DFT results

At the r2SCAN meta-GGA level, the (011) surface of BaMoO3(SeO3) in P21/c (ending in O over half a plane of O and O, from the bulk band edges) shows an ionization energy of 7.0 eV. At the r2SCAN+U level, the (0001) surface of Ba2MnB6O12 in R-3 (ending in Ba over B3O6, from the bulk band edges) shows an ionization energy of 4.0 eV. At the HSE06 hybrid DFT level, the (100) surface of Hg2Cd2ZnSe5 in I-4m2 (ending in Hg2Cd2ZnSe5 over Hg2Cd2ZnSe5, from the bulk band edges) shows an ionization energy of 5.9 eV. At the HSE06 hybrid DFT level, a (110) slab of Mg(BF4)F in C2/c, No. 15 (top layer a half layer of F, then B, a half layer of F and 2 F, from the bulk band edges) shows an ionization energy of 12.1 eV. According to HSE06 hybrid DFT, a (110) slab of LiSr3IrO6 in C2/c, No. 15 (top layer Sr, then O, from the bulk band edges) has an ionization energy of 3.0 eV. At the HSE06 hybrid DFT level, a (010) slab of Sr5Zr3F22 in P21212, No. 18 (top layer F (out of 4 F), then SrZrF, 3 F (out of 4 F), 5 F, F, Sr3Zr, F, 5 F, 4 F, SrZrF, SrZrF, 4 F and 5 F, from the bulk band edges) shows an ionization energy of 10.2 eV. At the HSE06 hybrid DFT level, a (10-11) slab of MgRh2SnO6 in R3, No. 146 (top layer a half layer of O, then Mg, O and O, from the bulk band edges) shows an ionization energy of 5.5 eV. At the r2SCAN meta-GGA level, a (100) slab of Li4SeO5 in C2/c, No. 15 (top layer Li, then O and Li, from the bulk band edges) shows an ionization energy of 5.8 eV. At the r2SCAN meta-GGA level, a (001) slab of Sr3Ta2O8 in C2/c, No. 15 (top layer a half layer of Sr, then O, from the bulk band edges) shows an ionization energy of 5.4 eV. According to r2SCAN meta-GGA, the (130) surface of RbOH in Cmc21 (ending in RbH over O, from the bulk band edges) has an ionization energy of 3.5 eV. According to HSE06 hybrid DFT, a (001) slab of ThOTe in P4/nmm, No. 129 (top layer Te, then Th, from the bulk band edges) has an ionization energy of 6.0 eV. At the r2SCAN meta-GGA level, the (0001) surface of Ba6Y2W3O18 in R-3m (ending in Ba over 3 O, from the bulk band edges) shows an ionization energy of 5.0 eV. At the r2SCAN+U level, a (110) slab of CrTiWO6 in P42nm, No. 102 (top layer O (out of 3 O), then 2 O (out of 3 O) and Cr2Ti2W2O6, from the bulk band edges) shows an ionization energy of 6.4 eV. According to r2SCAN+U, a (100) slab of Mg3NiO4 in Pm-3m, No. 221 (top layer MgNiO2, then Mg2O2, from the bulk band edges) has an ionization energy of 5.4 eV. At the HSE06 hybrid DFT level, the (010) surface of IrP2 in P21/c (ending in P over Ir, from the bulk band edges) shows an ionization energy of 6.1 eV. According to HSE06 hybrid DFT, a (11-20) slab of Sr14Sn3As12 in R3, No. 146 (top layer As, then Sr, from the bulk band edges) has an ionization energy of 3.9 eV.